Simulation summary

AuCu2SbS4 in I-42m, No. 121, uniaxially strained by +2% along [001]; HSEsol (remark: doubtful); computed Eg 0.49 eV
SiSSe in Ima2, No. 46, under biaxial strain of +1% in the (010) plane; rVV10 (remark: doubtful: it relaxed to a cell whose proportions differ from the given one's by over 8%); computed Eg 1.82 eV
MoPtS2Se2 in P-6m2, No. 187; HSE06+D3(BJ); near-Fermi-level density of states (DOS, window half-width ≈ 0.2 eV) 0.356 states/eV per atom
RbAcTe2 in P63/mmc; r2SCAN; mass density 5.344 g/cm3; nearest-neighbor distance averaged over all atoms 3.452 Å; unit-cell edge length a 4.866 Å; unit-cell parameter c 17.20 Å; average distance from the Rb site to its 6 nearest neighbors 3.737 Å
InGa4Sb3As2 in R3m, No. 160; HSE06; computed Eg 0.00 eV
cubic MnZrF6, under biaxial strain of -1% in the (001) plane; PET-OMat-S (machine-learned potential); energy relative to the unstrained structure 2.069 meV/atom; ⟨σ∥⟩ (tension positive) -1.900 GPa
SrBiAsO6 in P312, No. 149; LDA (remark: without LO-TO splitting); highest Γ-point phonon frequency 657 cm-1
Pt2Ni3 in R-3m, No. 166; r2SCAN; near-Fermi-level density of states (DOS, window half-width ≈ 0.2 eV) 0.958 states/eV per atom; spin polarization near EF -64.84 %; highest spin magnetic moment among all atomic sites 0.997 Bohr magnetons
Cu3In3SiSe8 in P-4, No. 81, cell parameters taken from Cu3Ga3SiSe8; HSE06; nearest-neighbor distance averaged over all atoms 2.374 Å; average distance from the In site to its 4 nearest neighbors 2.551 Å
MgMn5SSe5 in Cm, No. 8; PBEsol (remark: not the ground state); E_form -0.43 eV per atom
Mo3Cu in Pm-3n; PET-OMat-S (machine-learned potential); frequency of the lowest Γ-point optical mode (negative values denote imaginary frequencies) -27.97 cm-1
Ta3Ni2 in I4/mmm, No. 139; r2SCAN; near-Fermi-level density of states (DOS, window half-width ≈ 0.2 eV) 0.701 states/eV per atom
Hf2V3Pt in R-3m, No. 166; PET-OMat-S (machine-learned potential) (remark: without LO-TO splitting); highest Γ-point phonon frequency 318 cm-1
NiAuCu2 in R3m; r2SCAN; total magnetic moment per atom 0.10 μB per atom
cubic spinel MgV2O4, uniaxially strained by -1.6% along [001]; SevenNet-0 (machine-learned potential) (remark: not the ground state; without LO-TO splitting); highest Γ-point phonon frequency 590 cm-1
Hf2ZrN in Cmmm, No. 65; r2SCAN (remark: without LO-TO splitting); highest Γ-point phonon frequency 616 cm-1
CdHgS2 in P3m1, No. 156, under biaxial strain of +2.4% in the (0001) plane; MS2; average volume per atom 26.4 Å3/atom
Zn2InPN4 in Pmn21, No. 31; r2SCAN+D4; average high-frequency dielectric constant 5.419; n∞ (orientational average) 2.328
Mo3Si4Ge2 in C2, No. 5; PBEsol; modulus of rigidity (Hill average) 143.2 GPa; Young's modulus (Voigt–Reuss–Hill average) 348.9 GPa; frequency of the highest optical mode at Γ in the computed cell 398.9 cm-1; ΔE_mix vs. P6222 MoSi2 and P6222 MoGe2 23.59 meV/atom; Poisson's ratio from the Hill-averaged bulk and shear moduli 0.218; polycrystalline longitudinal sound velocity 7.369 km s⁻¹
Mg3HgTe4 in P-43m, No. 215, under 2 GPa; PET-OMat-S (machine-learned potential) (remark: without LO-TO splitting); highest Γ-point phonon frequency 272 cm-1
Rb2PtSe2 in Immm, No. 71; PBEsol (remark: without LO-TO splitting); highest Γ-point phonon frequency 218 cm-1
W2N in Pnnm, No. 58; rev-vdW-DF2 (remark: doubtful: it includes the strain energy of another functional's geometry); E_form -0.16 eV per atom [experiment: W2N (face centred cubic, Fm-3m): formation enthalpy -71 kJ/mol, or -0.245 eV/atom]
ScPdAgZn in F-43m, No. 216; PBEsol; average volume per atom 16.2 Å3/atom
In3NPAs in Cm; PET-MAD-S 1.6 (machine-learned potential); average volume per atom 22.6 Å3/atom